Calculated properties

amorphous SiO2 film surface with an areal OH density of 4.1/nm², reaction O-H* + SiMe2(nBu)(NMe2) → O-SiMe2(nBu)* + HNMe2 (SiMe2(nBu)(NMe2) = butyl(dimethylamino)dimethylsilane), surface cell area 1.45 nm² by r²SCAN+rVV10 (remark: one patch of a glass that a learned potential made; the slab has a lower form) -> Bader charge of the reacting Si atom at the transition state 2.98 e, Bader charge of the reacting N atom at the transition state -1.18 e
amorphous Si3N4 with surface densities of 4.3 NH2 and 4.3 NH per nm², reaction [CH3O3S]* + MoCl5 → Cl* + [CH3O3S]MoCl4 at a full inhibitor layer of methanesulfonic acid (bound by MeSO3H + NH2* → CH3SO3* + NH3; 3.4 per nm²), surface cell area 1.16 nm² by r²SCAN+rVV10 (remark: one patch of a glass that a learned potential made; the slab has a lower form) -> Bader charge of the reacting Si atom at the transition state 3.11 e, Bader charge of the reacting O atom at the transition state -1.49 e, Bader charge of the reacting Mo atom at the transition state 2.16 e, Bader charge of the reacting Cl atom at the transition state -0.57 e